Calculated properties

[DFT-PBE] Li2TaNbO6 (R3), under biaxial strain of +1.5% in the (0001) plane: energy relative to the unstrained structure = 2.711 meV/atom, average in-plane normal stress (+ tensile, − compressive) = 3.059 GPa
[PET-MAD-S 1.6 (machine-learned potential)] fresnoite (Ba2TiSi2O8), under biaxial strain of -1.5% in the (100) plane: energy relative to the unstrained structure = 2.886 meV/atom, average in-plane normal stress (+ tensile, − compressive) = -2.138 GPa
[PET-OMAD-S (machine-learned potential)] CoNiSi2 (Pmc2_1), under biaxial strain of -1.5% in the (010) plane: energy relative to the unstrained structure = 6.120 meV/atom, average in-plane normal stress (+ tensile, − compressive) = -5.689 GPa
[GFN1-xTB (tight binding)] PdNi7Si8 (Pm), under biaxial strain of +1% in the (010) plane (remark: doubtful: it relaxed to a cell whose proportions differ from the given one's by over 8%): energy relative to the unstrained structure = 1.220 meV/atom, average in-plane normal stress (+ tensile, − compressive) = 0.910 GPa
[MACE-MPA-0 (machine-learned potential)] WVO4 (Cmmm), under biaxial strain of -1% in the (010) plane (remark: doubtful: it relaxed to a cell whose proportions differ from the given one's by over 8%): energy relative to the unstrained structure = 3.223 meV/atom, average in-plane normal stress (+ tensile, − compressive) = -4.544 GPa
[PET-OMAD-S (machine-learned potential)] GaAl2As2P (Cm), uniaxial strain ε = +1.2% along [100]: energy relative to the unstrained structure = 1.163 meV/atom, longitudinal stress in uniaxial tension (+) or compression (−) = 1.408 GPa
[GFN1-xTB (tight binding)] Ga3Al2P4As (Cm), uniaxial strain ε = +3% along [001]: energy relative to the unstrained structure = 6.992 meV/atom, longitudinal stress in uniaxial tension (+) or compression (−) = 3.342 GPa
[PET-OMat-S (machine-learned potential)] Sc2PBr2Cl (Pmmm), under biaxial strain of -1% in the (010) plane: energy relative to the unstrained structure = 2.187 meV/atom, average in-plane normal stress (+ tensile, − compressive) = -1.442 GPa